## KCu3P3O8F6 (C2/c)
r2SCAN meta-GGA results
N_V (300 K): 7.5e+20 cm⁻³
energy separation to the next valence band of the same spin: 0.00 eV
E_VBM − E_VBM(opposite spin): 0.53 eV

## MnCuCs2I6 (I4/mmm)
r²SCAN+U+rVV10 results
N_V (300 K): 4.8e+19 cm⁻³
energy separation to the next valence band of the same spin: 0.01 eV
E_VBM − E_VBM(opposite spin): 0.03 eV